Computed values

diffusion of the Co self-interstitial in bulk CoSi2 by rev-vdW-DF2 (remark: the same calculation in r2SCAN missed its lab check) -> E_mig 2.42 eV
Cu atom dissolved interstitially in amorphous Ta3N5, charge state q = +2, electron chemical potential at midgap, average over the cells' most stable sites by r²SCAN+rVV10 on r²SCAN geometries (remark: not checked against measurements; a learned potential made the glass) -> solution energy relative to bulk Cu -0.26 eV, E_sol vs. isolated Cu atom -4.39 eV
monoclinic hafnia, La substituting for Hf, total magnetic moment 3 μB for q = +2 and 2 μB for q = +1 by DD-r²SCAN (remark: the same atoms are lower as another defect) -> offset ΔQ of the potential energy curve minima for charge states +2 and +1 3.50 amu^½ Å, largest shift in atomic position between the relaxed +2 and +1 charge states 0.15 Å
amorphous-phase Ga2O3, O atom (bonded to 3 Ga; 2.47 Å from the defect) at an O vacancy holding two H (charge 0; as two H on metals; the missing O was bonded to 3 Ga; nearest metals Ga at 1.6 Å, Ga at 1.8 Å, Ga at 2.7 Å, Ga at 2.8 Å and Ga at 3.4 Å) by HSE06 on r²SCAN geometries (remark: such values missed their lab check; a learned potential made the glass) -> C_Q(¹⁷O) 5.84 MHz